{"formula": "ZrNi6Al", "sg": "P4/mmm", "xc": "LDA", "remark": "doubtful: it includes the strain energy of another functional's geometry", "formation energy [eV per atom]": -0.5}
{"formula": "AuCuAl", "sg": "Ama2", "xc": "r2SCAN+SOC", "formation energy [eV per atom]": -0.3}
{"formula": "CaPtAl", "sg": "P-62m", "xc": "rSCAN", "formation energy [eV per atom]": -1.0}
{"formula": "Rb₂LiLuF₆", "sg": "Fm3̄m", "xc": "PBEsol", "formation energy [eV per atom]": -3.3}